crystal	space group	case	method	result
LiCa4P3N6	No. 229	lattice parameters set to LiCa4B3N6 values	SevenNet-0 (machine-learned potential)	wavenumber of the lowest-lying optical phonon at the Brillouin zone centre (negative if imaginary) -327.6 cm⁻¹
YIn3Sc4Te4	No. 107	-	PBEsol	cell volume per atom 26.6 Å³/atom